Simulation summary

Within r²SCAN+rVV10, C15H17AgN2O2S (space group P-1, triclinic) is found to have a principal EFG component V$_{zz}$ at the S site of 2.01 ×10²¹ V/m², a quadrupole asymmetry parameter for sulfur of 0.31, an absolute value of eQV_zz/h at the sulfur nucleus of 3.37 MHz and a highest nuclear quadrupole resonance frequency of sulfur of 1.71 MHz. Within r²SCAN+U, Na$_{2}$PbUF$_{8}$ (space group Pmmm) is found to have a principal EFG component V$_{zz}$ at the Na site of 0.43 ×10²¹ V/m², a quadrupole asymmetry parameter for sodium of 0.88, an absolute value of eQV_zz/h at the sodium nucleus of 1.09 MHz, a highest nuclear quadrupole resonance frequency of sodium of 0.611 MHz, a principal EFG component V$_{zz}$ at the Pb site of -19.7 ×10²¹ V/m² and a quadrupole asymmetry parameter for lead of 0.88. Zr$_{2}$CrPd (space group P4/mmm) was studied in DFT-r2SCAN, where its principal EFG component V$_{zz}$ at the Zr site equals -1.28 ×10²¹ V/m², its quadrupole asymmetry parameter for zirconium equals 0.00, its absolute value of eQV_zz/h at the zirconium nucleus equals 5.45 MHz, its highest nuclear quadrupole resonance frequency of zirconium equals 1.64 MHz, its principal EFG component V$_{zz}$ at the Cr site equals 2.06 ×10²¹ V/m² and its quadrupole asymmetry parameter for chromium equals 0.00. Within DFT-r2SCAN, Rh6Zn2B (space group Fm-3m) is found to have a principal EFG component V$_{zz}$ at the Rh site of -4.32 ×10²¹ V/m², a quadrupole asymmetry parameter for rhodium of 0.00, a principal EFG component V$_{zz}$ at the Zn site of 0.00 ×10²¹ V/m² and a principal EFG component V$_{zz}$ at the B site of 0.00 ×10²¹ V/m². Within DFT-r2SCAN, CaCo$_{2}$SiAs (space group I4mm) is found to have a principal EFG component V$_{zz}$ at the Ca site of -1.28 ×10²¹ V/m², a quadrupole asymmetry parameter for calcium of 0.20, an absolute value of eQV_zz/h at the calcium nucleus of 1.26 MHz, a highest nuclear quadrupole resonance frequency of calcium of 0.270 MHz, a principal EFG component V$_{zz}$ at the Co site of -2.58 ×10²¹ V/m² and a quadrupole asymmetry parameter for cobalt of 0.93. Within r²SCAN+U, Sr$_{2}$BiNiO$_{6}$ (space group I4/m) is found to have a principal EFG component V$_{zz}$ at the Sr site of -5.53 ×10²¹ V/m², a quadrupole asymmetry parameter for strontium of 0.00, an absolute value of eQV_zz/h at the strontium nucleus of 40.8 MHz, a highest nuclear quadrupole resonance frequency of strontium of 6.79 MHz, a principal EFG component V$_{zz}$ at the Bi site of -18.9 ×10²¹ V/m² and a quadrupole asymmetry parameter for bismuth of 0.00. Within DFT-r2SCAN, Hf$_{3}$Ti$_{2}$Al$_{3}$ (space group P6$_{3}$/mcm) is found to have a principal EFG component V$_{zz}$ at the Hf site of 8.94 ×10²¹ V/m², a quadrupole asymmetry parameter for hafnium of 0.99, an absolute value of eQV_zz/h at the hafnium nucleus of 729 MHz, a highest nuclear quadrupole resonance frequency of hafnium of 140 MHz, a principal EFG component V$_{zz}$ at the Ti site of -1.97 ×10²¹ V/m² and a quadrupole asymmetry parameter for titanium of 0.00. Ca2W2N5 (space group C2/m) was studied in DFT-r2SCAN, where its principal EFG component V$_{zz}$ at the Ca site equals 4.18 ×10²¹ V/m², its quadrupole asymmetry parameter for calcium equals 0.02, its absolute value of eQV_zz/h at the calcium nucleus equals 4.12 MHz, its highest nuclear quadrupole resonance frequency of calcium equals 0.883 MHz, its principal EFG component V$_{zz}$ at the W site equals 28.6 ×10²¹ V/m² and its quadrupole asymmetry parameter for tungsten equals 0.39. Within DFT-r2SCAN, ZrRh2Au (space group P4/mmm) is found to have a principal EFG component V$_{zz}$ at the Zr site of -0.42 ×10²¹ V/m², a quadrupole asymmetry parameter for zirconium of 0.00, an absolute value of eQV_zz/h at the zirconium nucleus of 1.81 MHz, a highest nuclear quadrupole resonance frequency of zirconium of 0.543 MHz, a principal EFG component V$_{zz}$ at the Rh site of -5.44 ×10²¹ V/m² and a quadrupole asymmetry parameter for rhodium of 0.06. La2Mg3Rh2 (space group C2/m) was studied in DFT-r2SCAN, where its principal EFG component V$_{zz}$ at the La site equals -5.31 ×10²¹ V/m², its quadrupole asymmetry parameter for lanthanum equals 0.14, its absolute value of eQV_zz/h at the lanthanum nucleus equals 26.5 MHz, its highest nuclear quadrupole resonance frequency of lanthanum equals 5.66 MHz, its principal EFG component V$_{zz}$ at the Rh site equals -9.09 ×10²¹ V/m² and its quadrupole asymmetry parameter for rhodium equals 0.53. LaAu5 (space group P6/mmm) was studied in DFT-r2SCAN, where its principal EFG component V$_{zz}$ at the La site equals 12.2 ×10²¹ V/m², its quadrupole asymmetry parameter for lanthanum equals 0.00, its absolute value of eQV_zz/h at the lanthanum nucleus equals 61.0 MHz and its highest nuclear quadrupole resonance frequency of lanthanum equals 13.1 MHz. Within DFT-r2SCAN, Ni2TbP2 (space group I4/mmm, no. 139) is found to have a principal EFG component V$_{zz}$ at the Ni site of 1.28 ×10²¹ V/m², a quadrupole asymmetry parameter for nickel of 0.00, an absolute value of eQV_zz/h at the nickel nucleus of 5.00 MHz, a highest nuclear quadrupole resonance frequency of nickel of 2.50 MHz, a principal EFG component V$_{zz}$ at the P site of 6.45 ×10²¹ V/m² and a quadrupole asymmetry parameter for phosphorus of 0.00.